DFT results

La3Ni7Cu2(100) surface [#12], 12.3 Å slab by r2SCAN -> mean NN distance 2.547 angstrom, vertical distance between the film's topmost and bottommost nuclei 11.27 angstrom, minimum distance between any two atoms 2.414 angstrom
CoAgCu2(11-20) surface [#160], 7.8 Å slab by r2SCAN -> mean NN distance 2.456 angstrom, vertical distance between the film's topmost and bottommost nuclei 7.238 angstrom, minimum distance between any two atoms 2.301 angstrom
PtPd8 [I4/mmm], (001) surface, 3.9 Å film by r2SCAN -> mean NN distance 2.682 angstrom, vertical distance between the film's topmost and bottommost nuclei 2.083 angstrom, minimum distance between any two atoms 2.666 angstrom
Ti2Pt2In(100) surface [#127], 11.0 Å slab by r2SCAN -> mean NN distance 2.638 angstrom, vertical distance between the film's topmost and bottommost nuclei 9.242 angstrom, minimum distance between any two atoms 2.545 angstrom
Zr3Mn3Ge2Si, (10-10)-oriented film, approximately 11 Å thick, indexed in the ordered unit cell, with Ga on the outermost Ge sites by PBEsol -> mean NN distance 2.544 angstrom, thickness between the outermost atoms 9.979 angstrom, nearest-neighbour distance from a substitution site to the rest of the slab 2.702 angstrom
Co3Si [I4/mmm], (100) surface, 7.1 Å film by PBEsol -> mean NN distance 2.384 angstrom, vertical distance between the film's topmost and bottommost nuclei 5.319 angstrom, minimum distance between any two atoms 2.379 angstrom
TiCoSi4(11-20) surface [#166], 7.2 Å slab by r2SCAN -> mean NN distance 2.299 angstrom, vertical distance between the film's topmost and bottommost nuclei 5.499 angstrom, minimum distance between any two atoms 2.225 angstrom
YMnGe(101) surface [#129], 10.3 Å slab by PBEsol -> mean NN distance 2.529 angstrom, vertical distance between the film's topmost and bottommost nuclei 9.795 angstrom, minimum distance between any two atoms 2.332 angstrom
ordered Sc0.25In0.5Ga0.25N(010) surface [#8], 6.4 Å slab by r2SCAN -> mean NN distance 2.055 angstrom, vertical distance between the film's topmost and bottommost nuclei 5.169 angstrom, minimum distance between any two atoms 1.886 angstrom
In3Sn(111) surface [#221], 5.4 Å slab by r2SCAN -> mean NN distance 3.246 angstrom, vertical distance between the film's topmost and bottommost nuclei 2.970 angstrom, minimum distance between any two atoms 3.210 angstrom
BaTiBi3(10-10) surface [#194], 6.5 Å slab by r2SCAN -> mean NN distance 3.055 angstrom, vertical distance between the film's topmost and bottommost nuclei 4.798 angstrom, minimum distance between any two atoms 2.883 angstrom
Ag2S [P212121], (001) surface, 10.6 Å film by r2SCAN -> mean NN distance 2.512 angstrom, vertical distance between the film's topmost and bottommost nuclei 10.61 angstrom, minimum distance between any two atoms 2.339 angstrom
Ca5Mg(11-20) surface [#187], 3.8 Å slab by r2SCAN -> mean NN distance 3.636 angstrom, vertical distance between the film's topmost and bottommost nuclei 2.225 angstrom, minimum distance between any two atoms 3.357 angstrom
FeCo3Ni3(0001) surface [#176], 10.0 Å slab by r2SCAN -> mean NN distance 2.421 angstrom, vertical distance between the film's topmost and bottommost nuclei 8.074 angstrom, minimum distance between any two atoms 2.380 angstrom
IrCoAl2(110) surface [#123], 10.3 Å slab by r2SCAN -> mean NN distance 2.474 angstrom, vertical distance between the film's topmost and bottommost nuclei 8.665 angstrom, minimum distance between any two atoms 2.395 angstrom
V11Ir(001) surface [#71], 18.7 Å slab by r2SCAN -> mean NN distance 2.520 angstrom, vertical distance between the film's topmost and bottommost nuclei 16.65 angstrom, minimum distance between any two atoms 2.452 angstrom
CsCuF3(100) surface [#140], 12.9 Å slab by r2SCAN -> mean NN distance 2.082 angstrom, vertical distance between the film's topmost and bottommost nuclei 11.90 angstrom, minimum distance between any two atoms 1.802 angstrom
Nb4V2Mo3(11-20) surface [#164], 4.5 Å slab by r2SCAN -> mean NN distance 2.561 angstrom, vertical distance between the film's topmost and bottommost nuclei 2.279 angstrom, minimum distance between any two atoms 2.546 angstrom
NiAs-type cobalt monosulfide(10-10) surface [#194], 5.7 Å slab by r2SCAN -> mean NN distance 2.237 angstrom, vertical distance between the film's topmost and bottommost nuclei 4.594 angstrom, minimum distance between any two atoms 2.209 angstrom
La3Cu2Zn [P4/mmm], (110) surface, 7.7 Å film by r2SCAN -> mean NN distance 3.054 angstrom, vertical distance between the film's topmost and bottommost nuclei 5.168 angstrom, minimum distance between any two atoms 2.914 angstrom
RhPt2Bi4, (001)-oriented film, approximately 12 Å thick, indexed in the ordered unit cell, with As on the outermost Bi sites by PBEsol -> mean NN distance 2.572 angstrom, thickness between the outermost atoms 10.55 angstrom, nearest-neighbour distance from a substitution site to the rest of the slab 2.392 angstrom
IrSb(11-20) surface [#194], 10.0 Å slab by r2SCAN -> mean NN distance 2.627 angstrom, vertical distance between the film's topmost and bottommost nuclei 8.259 angstrom, minimum distance between any two atoms 2.547 angstrom
ZrTaCSn(10-10) surface [#164], 11.4 Å slab by r2SCAN -> mean NN distance 2.378 angstrom, vertical distance between the film's topmost and bottommost nuclei 10.43 angstrom, minimum distance between any two atoms 2.099 angstrom
In3Sb2(10-10) surface [#164], 12.7 Å slab by r2SCAN -> mean NN distance 2.939 angstrom, vertical distance between the film's topmost and bottommost nuclei 11.38 angstrom, minimum distance between any two atoms 2.832 angstrom